Calculated properties

crystal & symmetry & system & theory & remark & result \\
\hline
BiNbZr & I4/mmm & - & r2SCAN+rVV10 & - & ΔE_f -0.30 eV atom⁻¹ \\
HfOsN4 & Cmcm & - & HSE06 hybrid DFT & - & calculated direct band gap 1.09 eV; calculated E_g^SOC 1.03 eV \\
Ni7Sn6Zr6 & C222 & (1 5 0) facet & r2SCAN meta-GGA & - & surface energy γ 1.98 J/m2 \\
I-Cu2S4W & - & - & HSE06+D3 & - & volume 20.1 Å³ per atom \\
perovskite KO3Ta & - & - & r2SCAN+rVV10 & - & magnetic moment 0.00 Bohr magnetons per atom \\
ScW2N4 & Pnnm & - & r2SCAN meta-GGA & - & B_0 242 GPa \\
CrMn11Se12 & C2/m & - & HSE06 hybrid DFT & - & calculated band gap E_g 1.76 eV \\
CuIr & Fd-3m & - & r2SCAN meta-GGA & - & ρ_calc 16.21 g/cm3; E_hull (compound itself excluded from the hull) 59 meV/atom; cohesion energy 5.43 eV atom⁻¹; DOS at E_F 0.89 per eV per atom \\
Hf3N4 & C2/m & - & DFT (PBEsol) & - & modulus of rigidity (G) 128 GPa; E 319 GPa \\
Ga5Al3SiO14 & Cm & - & r2SCAN meta-GGA & - & ρ_calc 4.93 g/cm3; E_hull (compound itself excluded from the hull) 39 meV/atom; cohesion energy 5.59 eV atom⁻¹ \\
NiAg27In4 & Pm-3m & - & r2SCAN meta-GGA & - & B_0 101 GPa \\
BCRe2 & P-6m2 & - & r2SCAN meta-GGA & - & ΔE_f -0.14 eV atom⁻¹ \\
Se2SnSr & P21/c & (0 1 0) facet & r2SCAN+rVV10 & - & surface energy γ 0.39 J/m2 \\
Na2ZnGeO4 & Pc & - & r2SCAN meta-GGA & - & ρ_calc 3.89 g/cm3; E_hull (compound itself excluded from the hull) -20 meV/atom; cohesion energy 4.23 eV atom⁻¹ \\
BeCu2SiTe4 & I-4 & - & HSE06 hybrid DFT & - & calculated direct band gap 1.71 eV; calculated E_g^SOC 1.16 eV \\
Be2SiTa3 & Fddd & - & r2SCAN meta-GGA & - & ΔE_f -0.51 eV atom⁻¹ \\
Bi26InMg32 & P-31m & - & r2SCAN+rVV10 & - & magnetic moment 0.00 Bohr magnetons per atom \\
Y4Ta12O35S & Cm & - & r2SCANh & - & ΔE_f -3.25 eV atom⁻¹ \\
LiSc2SrZn6 & R3m & - & r2SCAN+rVV10 & - & volume 19.1 Å³ per atom \\
SbSrTh & I4/mmm & - & r2SCAN+rVV10 & - & ΔE_f -0.90 eV atom⁻¹ \\
FeGa2 & P4/mmm & (1 1 2) facet & r2SCAN meta-GGA & - & work function φ 3.85 eV \\
Al7N12Zr18 & Pmma & - & DFT (PBEsol) & - & B_0 181 GPa \\
RbKCuVSe4 & F222 & - & HSE06 hybrid DFT & - & calculated band gap E_g 1.92 eV \\
Cd4SSeTe2 & I-4 & - & HSE06 hybrid DFT & - & calculated band gap E_g 1.55 eV \\
AlRe4V3 & I4/mmm & (1 1 2) facet & r2SCAN meta-GGA & - & work function φ 4.24 eV \\
CsIn2GaSb2Te2 & I-4m2 & (001) surface & r2SCAN+rVV10 & may be polar & surface energy γ 0.67 J/m2 \\
Ba3ClF5Hf2K2O5 & P4/nmm & - & r2SCAN+rVV10 & - & calculated band gap E_g 4.06 eV \\
Al2B3HO8 & Pnma & - & r2SCAN meta-GGA & - & ρ_calc 2.04 g/cm3; E_hull (compound itself excluded from the hull) 1 meV/atom; cohesion energy 6.32 eV atom⁻¹ \\
HfN4OTa2 & Cmcm & - & HSE06 hybrid DFT & - & volume 13.3 Å³ per atom \\
Nb10ZnAl4 & I4/m & (123) surface & r2SCAN meta-GGA & - & work function φ 4.33 eV \\
Ba24AgN8F23 & Cm & (100) surface & r2SCAN meta-GGA & - & surface energy γ 0.25 J/m2 \\
Al5Cd2LiTe10 & P1 & - & HSE06 hybrid DFT & - & calculated E_g^SOC 2.39 eV \\